Crystal & System & Theory & Remark & Arrhenius activation energy of the reaction from the adsorbed state at 400 °C [eV] & lg(k/s⁻¹) for the reaction starting from the adsorbed state, 400 °C & log10 of the reverse rate constant in s⁻¹ at 400 °C & Base-10 logarithm of the reactive sticking coefficient, 400 °C \\
\hline
OH-terminated amorphous SiO$_{2}$ (4.1 OH nm⁻²) & reaction [C2H3O2]* + MoCl5 → Cl* + [C2H3O2]MoCl4 at a full inhibitor layer of acetic acid (bound by AcOH + OH* → C2H3O2* + H2O; 3.4 per nm²), 1.45 nm² supercell, gas pressure 10 Pa & transition-state theory on rev-vdW-DF2//r2SCAN+rVV10 & not checked against measurements; from a constrained structure, not a true saddle; one patch of a glass that a learned potential made; the slab has a lower form; with estimated vibrations & 1.84 & -0.6 & 0.7 & -11.1 \\